Simulation summary

Task: estimate the r2SCAN on HSE06 geometries result for W on Hf's site next to a vacancy of O in HfZrO4 (Pc) (polar orthorhombic phase, Hf and Zr in alternate (001) planes, charge +3, spin 1/2, on the O site with 2 Hf and 2 Zr at a mean 2.19 Å, about C1 symmetry, nucleus: O with 1 W at 2.07 Å, 1 Hf at 2.23 Å and 2 Zr at 2.26 to 2.52 Å, 2.07 Å from the atom with the most spin) (remark: in a test radical the isotropic part was over 25% off the all-electron value).
Answer: ¹⁷O isotropic hyperfine coupling constant -8.24 MHz and anisotropic ¹⁷O hyperfine coupling constant b (A∥ = a + 2b) -7.11 MHz

Task: estimate the HSE06 result for the complex formed by a barium-on-hafnium substitution and a missing oxygen atom in m-hafnium oxide (charge -1, spin 1/2, on the O site with 3 Hf at a mean 2.08 Å, about C1 symmetry, nucleus: O with 4 Hf at 2.14 to 2.29 Å, 2.14 Å from the atom with the most spin).
Answer: ¹⁷O isotropic hyperfine coupling constant -24.9 MHz, anisotropic ¹⁷O hyperfine coupling constant b (A∥ = a + 2b) -2.23 MHz, ¹⁷O NQCC -0.90 MHz, electric field gradient asymmetry parameter 0.48, spin-up minus spin-down electron count in the atom's Voronoi cell 0.018 electrons and PAW-sphere s spin population of the atom 0.003 electrons

Task: estimate the HSE06 result for the complex formed by a scandium-on-zirconium substitution and a scandium-on-zirconium substitution in monoclinic zirconia (P2_1/c) (charge -1, spin 1/2, about C1 symmetry, nucleus: O with 2 Sc at 2.15 to 2.19 Å and 1 Zr at 2.24 Å, with the most spin) (remark: this charge is never the stable one).
Answer: ¹⁷O isotropic hyperfine coupling constant -42.8 MHz, anisotropic ¹⁷O hyperfine coupling constant b (A∥ = a + 2b) -127 MHz, ¹⁷O NQCC -15.4 MHz, electric field gradient asymmetry parameter 0.05, spin-up minus spin-down electron count in the atom's Voronoi cell 0.876 electrons and PAW-sphere s spin population of the atom 0.012 electrons

Task: estimate the r2SCAN on HSE06 geometries result for a cadmium-on-aluminum substitution in α-alumina (charge +1, spin 1, about C3 symmetry, nucleus: O with 3 Al at 1.84 to 1.96 Å and 1 Cd at 2.04 Å, 2.8 Å from the atom with the most spin, mean of 3 alike) (remark: in a test radical the isotropic part was over 25% off the all-electron value).
Answer: ¹⁷O isotropic hyperfine coupling constant -17.6 MHz and anisotropic ¹⁷O hyperfine coupling constant b (A∥ = a + 2b) -18.8 MHz